First-principles data

We ran PBEsol on InGa5As6 (P31m, trigonal) (-1.5% uniaxial strain parallel to [11-20]) and found that its lowest zone-center optical phonon frequency (negative if imaginary) is 49.45 1/cm. We ran PBEsol on wolframite-type scandium orthotantalate (P2/c, monoclinic) ((010) biaxial strain, ε_∥ = +1.5%, ε_⊥ = 0) and found that its lowest zone-center optical phonon frequency (negative if imaginary) is 107.6 1/cm.